Relaxed structures from a DFT study of interstitial F at the Al core of the 30° Shockley partial in AlP (F-43m)

They can include metastable forms and reference structures, such as a clean host or a free molecule. Learned potentials proposed many of the starting structures, and made any amorphous part.

The defect in the dipole's cell (Al288FP288, charge -1), relaxed in r2SCAN:
577
Lattice="20.7067 -18.9869 0.9243 19.6401 18.9869 -0.847 0 0 15.4947" pbc="T T T"
P 12.067 9.083 -0.352
Al 27.742 9.866 -0.308
P 16.6 5.923 -0.195
P 23.32 5.914 -0.173
Al 18.842 6.704 -0.166
Al 25.552 6.695 -0.232
P 18.816 9.074 -0.177
P 25.519 9.066 -0.231
Al 14.318 9.868 -0.239
Al 21.053 9.858 -0.176
P 14.346 12.242 -0.212
Al 23.287 13.016 -0.172
Al 23.39 3.543 -0.119
Al 16.668 3.557 -0.133
P 21.057 12.23 -0.139
Al 16.594 13.028 -0.143
P 16.669 15.4 -0.057
P 23.313 15.388 -0.1
Al 14.694 0.403 0.038
Al 21.28 0.384 0.022
Al 18.914 16.206 -0.039
P 12.532 -0.446 0.126
Al 25.956 -2.763 0.201
Al 12.555 -2.821 0.271
P 28.298 -6.702 0.367
Al 10.359 -6.082 0.447
P 30.566 -3.475 0.362
Al 30.55 -5.87 0.468
P 10.396 -3.756 0.452
P 8.101 -6.764 0.57
Al 5.885 -2.795 0.682
Al 32.834 -2.725 0.796
P 5.935 -0.411 0.816
Al 3.777 0.43 0.923
P 39.814 -0.405 1.028
Al 37.59 0.394 1.091
P 33.008 -0.366 1.179
P 4.09 2.785 1.16
Al 6.365 3.557 1.224
P 6.421 5.927 1.324
Al 33.313 3.613 1.415
P 33.35 5.978 1.454
Al 8.683 6.694 1.5
P 9.255 -0.594 1.613
P 11.031 2.713 1.608
P 31.086 2.92 1.565
Al 28.884 6.756 1.595
P 28.868 9.118 1.614
Al 10.945 9.908 1.565
Al 13.27 3.552 1.724
P 13.214 5.922 1.656
P 26.671 5.929 1.701
Al 15.463 6.709 1.73
P 15.447 9.08 1.71
Al 24.405 9.852 1.716
P 24.4 12.223 1.748
P 29.002 -0.417 1.843
P 17.796 2.759 1.825
P 24.509 2.756 1.821
Al 20.034 3.545 1.834
Al 26.731 3.555 1.751
P 19.966 5.914 1.777
Al 22.202 6.7 1.765
P 22.172 9.07 1.756
Al 17.691 9.864 1.758
P 17.707 12.236 1.797
Al 19.947 13.026 1.808
Al 24.646 0.384 1.928
P 20.011 15.399 1.887
Al 22.244 16.204 1.864
P 15.72 -0.4 2.028
P 22.419 -0.406 1.961
Al 11.36 0.385 1.981
Al 17.943 0.394 1.979
P 18.095 -16.216 2.128
Al 20.326 -15.416 2.09
P 20.325 -3.559 2.098
Al 15.849 -2.769 2.131
Al 22.565 -2.774 2.099
P 20.392 -13.043 2.166
Al 22.633 -12.252 2.173
Al 15.937 -12.239 2.224
P 15.94 -9.869 2.248
P 22.656 -9.88 2.199
Al 18.172 -9.086 2.203
Al 24.903 -9.091 2.241
P 18.147 -6.715 2.185
P 24.892 -6.719 2.21
Al 20.382 -5.929 2.166
P 13.631 -3.573 2.23
P 27.095 -3.555 2.181
Al 29.341 -2.735 2.219
Al 31.063 0.643 2.166
Al 13.674 -5.945 2.268
Al 27.144 -5.926 2.277
Al 9.226 -2.899 2.304
P 29.41 -9.907 2.382
Al 11.467 -9.112 2.376
P 11.453 -6.748 2.409
P 31.664 -6.692 2.453
Al 6.984 -5.982 2.518
Al 33.924 -5.938 2.642
P 7.001 -3.616 2.569
Al 7.245 0.398 2.625
P 33.987 -3.563 2.718
Al 36.253 -2.783 2.808
P 2.753 -0.406 2.869
Al 0.539 0.404 2.926
P 36.466 -0.413 3.005
Al 34.24 0.361 3.106
P 7.545 2.718 3.145
P 34.392 2.757 3.317
Al 32.237 6.744 3.411
Al 9.827 3.465 3.48
Al 30.032 3.676 3.538
P 9.821 5.856 3.462
P 29.991 6.029 3.527
P 12.057 9.094 3.532
Al 12.062 6.707 3.572
Al 25.556 6.707 3.646
P 25.526 9.079 3.644
Al 14.309 9.876 3.636
Al 27.751 9.88 3.565
P 14.406 2.752 3.697
P 27.849 2.769 3.678
Al 16.657 3.544 3.745
P 16.595 5.914 3.679
P 23.325 5.918 3.699
Al 18.839 6.701 3.708
P 18.818 9.072 3.694
Al 21.056 9.861 3.698
P 21.07 12.236 3.731
P 14.324 12.25 3.673
Al 16.577 13.028 3.735
Al 23.303 13.027 3.7
Al 27.954 0.382 3.807
P 21.163 2.756 3.778
Al 23.391 3.546 3.751
P 16.659 15.4 3.813
P 23.362 15.406 3.773
Al 18.899 16.202 3.833
P 19.084 -0.404 3.908
P 25.733 -0.406 3.893
Al 14.538 0.393 3.932
Al 21.304 0.387 3.889
P 21.435 -16.21 4.02
Al 23.681 -15.411 4.029
Al 19.201 -2.772 4.026
P 12.278 -0.41 4.047
Al 16.972 -15.425 4.077
P 17.038 -13.046 4.146
P 23.753 -13.04 4.113
Al 19.271 -12.253 4.109
P 19.287 -9.879 4.137
Al 21.526 -9.09 4.133
P 21.503 -6.719 4.109
Al 17.031 -5.934 4.125
Al 23.746 -5.933 4.131
P 16.975 -3.565 4.062
P 23.697 -3.563 4.056
Al 25.944 -2.768 4.093
Al 26.003 -12.251 4.177
P 26.035 -9.876 4.191
Al 14.825 -9.094 4.197
P 14.804 -6.726 4.188
P 28.3 -6.695 4.232
P 30.578 -3.46 4.202
Al 12.491 -2.776 4.151
P 12.6 -9.885 4.283
Al 28.288 -9.08 4.297
Al 10.306 -5.921 4.33
P 10.257 -3.512 4.342
P 8.095 -6.738 4.444
Al 30.555 -5.863 4.382
Al 5.96 -2.792 4.551
P 6.23 -0.415 4.642
Al 32.866 -2.752 4.663
Al 3.963 0.396 4.768
Al 31.123 0.646 4.759
P 39.752 -0.408 4.91
Al 37.534 0.396 4.979
P 4.121 2.764 5.024
P 33.191 -0.426 5.077
Al 6.383 3.545 5.08
P 6.43 5.917 5.186
Al 33.336 3.62 5.279
P 33.358 5.984 5.331
Al 8.688 6.691 5.363
Al 10.932 9.954 5.444
P 10.985 2.684 5.508
P 31.128 2.905 5.453
P 13.205 5.898 5.526
Al 28.879 6.761 5.48
P 28.866 9.121 5.49
Al 13.247 3.524 5.605
Al 26.728 3.546 5.614
P 19.968 5.914 5.65
P 26.669 5.924 5.575
Al 15.455 6.7 5.601
Al 22.203 6.697 5.638
P 15.445 9.072 5.577
P 22.17 9.068 5.63
Al 24.403 9.849 5.591
Al 17.69 9.861 5.628
P 24.393 12.218 5.626
P 29.165 -0.322 5.734
P 17.802 2.759 5.695
P 24.502 2.76 5.692
Al 20.039 3.544 5.707
P 17.716 12.233 5.659
Al 19.952 13.027 5.673
Al 22.246 16.209 5.723
P 15.738 -0.407 5.838
P 22.401 -0.409 5.846
Al 17.956 0.393 5.821
Al 24.621 0.39 5.815
P 20.013 15.401 5.751
P 18.08 -16.215 6.001
Al 20.314 -15.415 5.964
P 20.386 -13.042 6.039
Al 22.626 -12.246 6.048
Al 20.383 -5.931 6.045
P 20.316 -3.562 5.976
Al 15.852 -2.775 5.987
Al 22.551 -2.777 5.973
Al 29.375 -2.654 6.048
Al 15.942 -12.235 6.098
P 15.942 -9.866 6.128
P 22.653 -9.875 6.073
Al 18.173 -9.085 6.08
Al 24.901 -9.085 6.118
P 18.147 -6.715 6.066
P 24.881 -6.711 6.077
Al 13.678 -5.952 6.125
Al 27.131 -5.917 6.134
P 13.634 -3.582 6.061
P 27.125 -3.531 6.053
Al 11.236 0.376 6.066
P 29.416 -9.916 6.246
Al 11.467 -9.117 6.218
P 11.456 -6.755 6.214
P 31.604 -6.65 6.406
Al 6.978 -5.993 6.404
Al 9.197 -2.894 6.406
Al 33.88 -5.937 6.531
P 6.977 -3.631 6.483
P 34.005 -3.563 6.6
Al 36.256 -2.778 6.684
P 2.776 -0.399 6.672
Al 7.12 0.42 6.715
Al 0.555 0.402 6.753
P 36.433 -0.405 6.916
Al 34.21 0.418 7.039
P 7.506 2.754 7.041
P 9.207 -0.584 7.084
P 34.399 2.791 7.2
P 9.812 5.871 7.339
Al 32.23 6.751 7.284
Al 9.802 3.486 7.368
Al 30.008 3.626 7.395
P 29.997 5.993 7.393
Al 12.062 6.7 7.436
P 12.069 9.078 7.382
Al 27.742 9.866 7.441
Al 25.552 6.694 7.521
P 25.519 9.066 7.518
Al 14.316 9.872 7.505
P 14.356 12.244 7.524
P 14.43 2.757 7.567
P 27.827 2.765 7.552
Al 23.392 3.541 7.631
Al 16.668 3.557 7.614
P 16.6 5.923 7.551
P 23.321 5.912 7.575
Al 18.842 6.705 7.58
P 18.815 9.074 7.568
Al 21.053 9.859 7.571
P 21.057 12.23 7.605
Al 16.597 13.029 7.597
Al 23.286 13.016 7.575
P 23.311 15.388 7.649
P 25.766 -0.386 7.74
Al 28.011 0.39 7.677
P 21.16 2.753 7.655
P 16.67 15.402 7.686
Al 18.913 16.205 7.707
P 19.051 -0.402 7.789
Al 14.694 0.403 7.785
Al 21.282 0.383 7.771
P 21.438 -16.213 7.884
Al 23.685 -15.418 7.889
P 16.958 -3.558 7.939
P 23.689 -3.561 7.92
Al 19.189 -2.77 7.904
Al 25.928 -2.749 7.945
P 12.532 -0.446 7.874
Al 16.982 -15.417 7.958
P 17.042 -13.041 8.023
P 23.749 -13.049 7.977
Al 19.273 -12.251 7.986
Al 26.001 -12.27 8.043
P 19.291 -9.878 8.012
Al 21.529 -9.089 8.009
P 21.513 -6.718 7.986
Al 17.021 -5.93 8.001
Al 23.76 -5.933 8.015
P 30.648 -3.341 7.958
Al 12.556 -2.821 8.019
P 26.022 -9.9 8.063
Al 14.814 -9.089 8.072
P 14.788 -6.717 8.066
P 28.243 -6.75 8.059
P 12.581 -9.864 8.157
Al 28.273 -9.105 8.151
Al 10.359 -6.082 8.196
P 10.396 -3.756 8.2
P 8.101 -6.764 8.318
Al 30.424 -5.727 8.391
Al 5.884 -2.795 8.43
Al 32.87 -2.686 8.512
P 5.934 -0.411 8.563
Al 3.777 0.429 8.67
P 39.814 -0.406 8.774
Al 37.59 0.393 8.837
P 33.023 -0.343 8.936
P 4.089 2.783 8.907
Al 6.364 3.556 8.972
P 6.421 5.925 9.071
Al 33.307 3.602 9.161
P 33.348 5.97 9.201
Al 8.682 6.699 9.245
P 31.084 2.893 9.314
Al 28.884 6.753 9.344
Al 10.961 9.887 9.309
P 9.255 -0.594 9.361
P 11.03 2.714 9.355
P 13.215 5.917 9.398
P 28.868 9.115 9.362
Al 13.271 3.549 9.469
Al 26.739 3.542 9.504
P 19.965 5.914 9.524
P 26.673 5.92 9.451
Al 15.463 6.709 9.475
Al 22.201 6.699 9.512
P 15.449 9.079 9.454
P 22.171 9.07 9.504
Al 17.692 9.866 9.504
Al 24.403 9.853 9.463
P 17.712 12.238 9.539
P 24.398 12.224 9.495
P 29.011 -0.54 9.594
P 17.796 2.759 9.572
P 24.512 2.756 9.571
Al 20.034 3.545 9.581
Al 19.949 13.027 9.553
P 20.007 15.401 9.637
Al 22.24 16.205 9.613
P 22.421 -0.408 9.71
Al 11.36 0.386 9.728
Al 17.944 0.394 9.726
Al 24.651 0.383 9.678
Al 20.324 -15.418 9.836
P 20.323 -3.561 9.847
Al 22.563 -2.776 9.847
P 15.72 -0.4 9.775
P 18.094 -16.216 9.874
P 20.39 -13.045 9.913
Al 22.63 -12.255 9.921
P 22.652 -9.884 9.947
P 18.148 -6.717 9.934
Al 20.385 -5.931 9.916
F 29.513 -4.955 9.902
P 27.018 -3.533 9.914
Al 29.375 -2.994 9.922
Al 15.851 -2.769 9.879
Al 31.027 0.601 9.905
Al 15.934 -12.242 9.971
P 15.939 -9.872 9.996
Al 18.171 -9.087 9.951
Al 24.897 -9.088 9.988
P 24.896 -6.723 9.96
Al 13.674 -5.946 10.016
Al 27.165 -5.911 10.003
P 13.633 -3.573 9.977
P 29.412 -9.905 10.125
Al 11.467 -9.114 10.124
Al 9.226 -2.899 10.051
P 11.454 -6.75 10.156
P 31.739 -6.742 10.198
Al 6.982 -5.982 10.265
P 7 -3.616 10.317
Al 33.954 -5.942 10.388
Al 7.244 0.397 10.372
P 33.987 -3.56 10.456
Al 36.249 -2.783 10.552
P 2.752 -0.406 10.617
Al 0.538 0.403 10.673
P 36.474 -0.413 10.753
Al 34.254 0.377 10.853
P 7.545 2.717 10.893
P 34.397 2.768 11.066
Al 9.826 3.466 11.227
P 9.82 5.856 11.211
Al 32.236 6.739 11.157
Al 30.03 3.662 11.28
P 29.992 6.019 11.273
Al 12.068 6.689 11.319
P 12.073 9.067 11.275
Al 27.751 9.88 11.311
P 27.857 2.735 11.425
P 14.406 2.753 11.445
P 16.594 5.914 11.426
P 23.325 5.917 11.447
Al 25.556 6.706 11.39
P 18.817 9.073 11.442
P 25.525 9.078 11.39
Al 14.318 9.871 11.382
Al 21.055 9.862 11.445
P 14.355 12.247 11.418
Al 23.302 13.028 11.448
Al 27.985 0.332 11.529
P 21.162 2.755 11.526
Al 16.656 3.544 11.492
Al 23.391 3.545 11.499
Al 18.838 6.701 11.455
P 21.069 12.236 11.479
Al 16.596 13.03 11.484
P 23.361 15.406 11.52
P 25.739 -0.399 11.648
Al 21.305 0.386 11.636
P 16.649 15.404 11.567
Al 18.893 16.204 11.583
P 19.084 -0.405 11.656
Al 14.538 0.393 11.679
P 21.434 -16.21 11.768
Al 16.976 -15.421 11.825
Al 23.68 -15.413 11.776
P 16.977 -3.565 11.81
P 23.684 -3.566 11.811
Al 19.203 -2.773 11.776
Al 25.924 -2.76 11.834
P 12.278 -0.41 11.794
P 17.04 -13.043 11.894
P 23.751 -13.043 11.86
Al 19.272 -12.252 11.857
Al 26.001 -12.253 11.922
P 19.288 -9.878 11.885
P 26.033 -9.882 11.937
Al 14.825 -9.096 11.944
Al 21.527 -9.09 11.88
P 14.804 -6.728 11.936
P 21.508 -6.719 11.861
Al 17.031 -5.935 11.873
Al 23.756 -5.937 11.875
Al 12.492 -2.776 11.898
P 12.6 -9.889 12.03
Al 28.286 -9.086 12.044
P 28.293 -6.716 11.999
Al 30.555 -5.848 12.048
P 30.633 -3.436 12.03
Al 10.306 -5.922 12.077
P 10.258 -3.513 12.089
P 8.094 -6.739 12.191
Al 5.959 -2.791 12.298
Al 32.891 -2.739 12.418
P 6.229 -0.415 12.39
Al 3.962 0.396 12.516
Al 31.121 0.634 12.502
P 39.754 -0.406 12.659
Al 37.536 0.396 12.727
P 33.204 -0.412 12.82
P 4.122 2.765 12.772
Al 6.384 3.545 12.828
P 6.43 5.919 12.933
Al 33.335 3.618 13.029
P 33.358 5.982 13.079
Al 8.688 6.69 13.114
P 31.129 2.896 13.197
Al 28.879 6.759 13.222
P 28.866 9.12 13.235
Al 10.946 9.909 13.181
P 10.985 2.684 13.255
Al 26.729 3.542 13.345
P 13.206 5.895 13.281
P 26.67 5.921 13.317
P 15.447 9.07 13.328
Al 24.402 9.849 13.337
P 17.801 2.759 13.442
P 24.502 2.759 13.441
Al 13.247 3.522 13.356
P 19.967 5.914 13.397
Al 15.456 6.698 13.35
Al 22.202 6.698 13.384
P 22.17 9.068 13.377
Al 17.692 9.86 13.377
P 17.717 12.233 13.414
P 24.393 12.218 13.374
Al 19.954 13.027 13.425
P 29.178 -0.353 13.498
Al 20.038 3.545 13.453
P 20.011 15.401 13.499
Al 22.245 16.209 13.471
P 15.737 -0.406 13.585
P 22.401 -0.409 13.595
Al 17.955 0.393 13.568
Al 24.621 0.388 13.561
P 18.081 -16.214 13.749
Al 20.314 -15.415 13.712
P 20.317 -3.561 13.73
Al 15.851 -2.774 13.734
Al 22.553 -2.777 13.727
P 20.388 -13.041 13.787
Al 15.942 -12.235 13.846
Al 22.628 -12.245 13.795
P 22.656 -9.873 13.82
Al 18.173 -9.085 13.827
P 18.147 -6.715 13.814
P 24.897 -6.711 13.833
Al 20.384 -5.931 13.792
P 13.634 -3.582 13.808
P 27.126 -3.538 13.793
Al 11.236 0.375 13.813
P 15.942 -9.866 13.876
Al 24.905 -9.084 13.862
Al 13.677 -5.952 13.871
Al 27.152 -5.918 13.896
Al 29.381 -2.691 13.852
P 29.415 -9.914 14.001
Al 11.467 -9.118 13.964
P 11.455 -6.756 13.96
P 31.666 -6.697 14.054
Al 6.977 -5.993 14.151
P 6.978 -3.631 14.23
Al 9.197 -2.894 14.153
Al 33.919 -5.938 14.268
P 33.99 -3.562 14.369
Al 36.248 -2.776 14.444
P 2.777 -0.398 14.421
Al 0.556 0.404 14.502
Al 7.12 0.42 14.462
P 36.434 -0.403 14.666
P 9.207 -0.584 14.831
Al 34.211 0.417 14.786
P 7.506 2.754 14.789
P 34.398 2.79 14.952
Al 32.231 6.753 15.03
Al 9.803 3.484 15.116
Al 30.01 3.63 15.132
P 9.813 5.87 15.089
P 29.997 5.996 15.138
Al 12.062 6.701 15.191
P 14.43 2.757 15.317
P 27.823 2.782 15.294
Al 27.986 0.415 15.378
P 21.159 2.754 15.402
P 19.049 -0.401 15.537
P 25.765 -0.398 15.491
P 21.441 -16.21 15.632
Al 23.688 -15.412 15.636
Al 16.982 -15.417 15.707
P 23.756 -13.041 15.725
Al 19.275 -12.25 15.733
P 21.514 -6.716 15.734
Al 17.019 -5.929 15.747
P 16.957 -3.558 15.686
P 23.707 -3.558 15.676
Al 19.187 -2.769 15.652
P 17.043 -13.041 15.77
Al 26.009 -12.261 15.79
P 19.293 -9.877 15.759
P 26.037 -9.883 15.809
Al 14.814 -9.088 15.819
Al 21.531 -9.088 15.755
P 14.787 -6.717 15.812
Al 23.759 -5.929 15.753
P 12.581 -9.863 15.905
Al 28.29 -9.087 15.912
